{"compound": "Cs4HSeCl", "space_group": "I4mm", "method": "r2SCAN+rVV10 shifted to the HSE06 gap", "refractive index at 589 nm (across c)": 1.89, "refractive index at 589 nm (along c)": 1.88}
{"compound": "LaGaTe2", "space_group": "R-3m", "method": "r2SCAN+rVV10", "energy of formation [eV/atom]": -1.13}